Σ11 (113)[1-10] symmetric tilt grain boundary in rock-salt TiN / r²SCAN / largest interstitial void radius, measured to the nearest nucleus: 2.31 Å
a-Hf₂Si₂O₅N₂, reaction Hf-N + NH3 → Hf-NH2 + H-N of one molecule with one Hf-N bond, at one 2.01 Å bond picked for a low transition state and for a low product, with the attacked Hf bonded to 4 O and 2 N, and the leaving N to 2 Si and 1 Hf at angles of 121° and 138° to the bond, with the molecule beside it, before it reacts / r2SCAN+rVV10 (remark: a learned potential made the glass; other bonds change too) / separation between the Hf under attack and the departing N: 2.02 Å / distance between the attacked Hf and the N of the molecule: 3.29 Å / distance d(N–H) between the molecule's N and the H being transferred: 1.03 Å / distance between the leaving-group nitrogen and the transferring hydrogen: 2.78 Å
isolated Ge⁰–In⁰ atom pair, lowest electronic state found, head-on collision, by centre-of-mass energy / scalar-relativistic Hartree-Fock (remark: not checked against measurements) / turning-point distance for a collision energy of 1000 eV: 0.642 Å
MoSi2 in I4/mmm, randomly placed Mo vacancies, 3.2 per 100 lattice sites, or 10% of the Mo sites / GGA-PBEsol / typical Mo–Mo nearest-neighbor distance: 3.16 Å / typical shortest Mo–Si distance for each Mo atom: 2.57 Å / typical Si–Si nearest-neighbor distance: 2.58 Å
pristine α-Al₂O₃(0001), etch step *Al + *OH + HCl(g) → *Al-Cl + H2O(g) (HCl turning OH into H2O; once the site has reacted with 1 HCl), 1.37 nm² cell / r2SCAN+rVV10 / length of the Al–Cl bond formed in the reaction, in the product geometry: 2.12 Å
amorphous SiO₂ surface bearing 4.1 OH groups per nm², reaction O-H* + Hf(OtBu)4 → O-Hf(OtBu)3* + tBuOH (Hf(OtBu)4 = tetrakis(tert-butoxo)hafnium) at a full inhibitor layer of acetic acid (bound by AcOH + OH* → C2H3O2* + H2O; 3.4 per nm²), less one molecule per cell,, 1.45 nm² cell / optB88-vdW//r2SCAN+rVV10 (remark: not checked against measurements; one patch of a glass that a learned potential made; the slab has a lower form) / ΔE_rxn (separated reactants → adsorbed products): -1.79 eV
thermal ALD of Mo on Mo(110) from MoCl5, then AlH3(N(CH3)3), doses: 10 Pa for 2 s then 100 Pa for 10 s, with 5 s purges / a mean-field microkinetic model on optB88-vdW//rev-vdW-DF2 (worse than guessing on published processes) (remark: this model missed its lab check; some by-products' volatility is assumed; saturation is unsure, as dense layers rebuild the surface; the cycles deposit an excess of the co-reactant's metal, off the film's composition, with solid MoC favoured; the co-reactant alone keeps depositing its own metal; the outcome rests on a by-product's vapour pressure, which is very unsure) / net number of Mo atoms deposited per unit area per cycle at 100 °C: 1.4 atoms/nm²
GeH₂Br + H⁻ channel of DEA to gaseous GeH₃Br / PBE0-D3(BJ)//ωB97X-D3(BJ) (remark: not checked against measurements) / thermochemical threshold at 0 K: 2.76 eV
isolated Cu⁰–Mo⁰ atom pair, lowest electronic state found, the interaction energy over the bare nuclei's repulsion / scalar-relativistic r2SCAN (remark: not checked against measurements) / screening function at r = 2.2 Å: -0.000175
gaseous AlMe2Cl, name: chlorodimethylaluminium (DMAC) / PBE0-D3(BJ)//ωB97X-D3(BJ) / vertical ionization potential: 9.86 eV / first adiabatic ionization energy: 9.35 eV
L10 PtHg / RPBE + Boltzmann transport with electron-phonon scattering (remark: the same calculation in r2SCAN missed its lab check on Hall coefficients for a constant mean free path) / ordinary low-field Hall coefficient R_H for B ∥ a at 295 K (negative for electrons): -0.826 ×10⁻¹⁰ m³/C / normal Hall coefficient at 295 K in a weak magnetic field parallel to c (negative for n-type conduction): 0.566 ×10⁻¹⁰ m³/C / direction-averaged ordinary low-field Hall coefficient R_H at 295 K (negative for electrons): -0.362 ×10⁻¹⁰ m³/C / phonon-limited μ_H at 295 K (from directional averages): 6.5 cm² V⁻¹ s⁻¹
SiO₂/Ge(001) interface, O atom (bonded to 1 Si at 1.60 Å and 1 Ge at 1.76 Å with an angle of 149°; 0.4 Å into the amorphous SiO2 from the interface) in a stack / HSE06 ΔSCF (remark: atoms' shifts narrowly missed their lab check; one small model of the interface) / O 1s chemical shift from the average binding energy in the bulk-like region of the amorphous SiO₂: -1.16 eV
(2×2)-O_fcc/Ir(111) at θ_O = 0.25, C atom (in C6H14NSi; bonded to H, N and 2 C; one of 2 alike) of reacted SiH3(NiPr2) (split into C6H14NSi (on Ir and O), 2 × H (on Ir) and OH (with O from the slab, with no bond to the surface)), coverage 0.98 per nm² / r2SCAN on r2SCAN+rVV10 geometries (remark: other products may be lower) / atoms-in-molecules (AIM) charge on C in the ground state: 0.39 e / Bader atomic charge q(C) in the core-hole final state, hole charge counted: -0.72 e / extra electrons in the adsorbate's Bader volumes with the core hole relative to the ground state (overestimate of charge transfer): 0.38
pristine Co(0001), reaction Ru(EtCp)2 → Ru(EtCp)* + EtCp* (Ru(EtCp)2 = bis(ethylcyclopentadienyl)ruthenium) at a full inhibitor layer of aniline (bound by aniline → C6H6N* + ½ H2; 2.0 per nm²), less one molecule per cell,, 1.47 nm² cell, gas at 10 Pa / transition-state theory on rev-vdW-DF2//r2SCAN+rVV10 (remark: not checked against measurements; from a constrained structure, not a true saddle; the product can fall back, so it assumes a further step that takes 1 s; the top may be a constrained point on the way into the layer; with estimated vibrations) / log10 of the net rate per site in s⁻¹ at 150 °C, for this reaction in the absence of competing ones: 3.2 / log10 of the net rate per site in s⁻¹ at 250 °C, for this reaction in the absence of competing ones: 1.1 / log10 of the net rate per site in s⁻¹ at 350 °C, for this reaction in the absence of competing ones: -1.1
B-Ta2O5 in C2/c, Si on O's site, on the 4e site with 2 Ta neighbours at a mean 1.91 Å / r²SCAN (remark: this charge state isn't settled) / net atomic charge of Si from Bader analysis, defect charge state -2: 0.86 e
Rh₂Si in #62, V_Rh center / GGA-PBEsol (remark: the same calculation in r2SCAN missed its lab check on diffusion in compounds) / a-axis diffusion barrier: 1.70 eV / activation energy for diffusion along a (formation + migration), stoichiometric crystal at 300 °C: 3.23 eV / b-axis migration barrier: 1.02 eV / b-axis diffusion activation energy, E_f + E_m, stoichiometric crystal at 300 °C: 2.56 eV / c-axis migration barrier: 1.70 eV / defect formation energy plus migration barrier along the c axis, stoichiometric crystal at 300 °C: 3.23 eV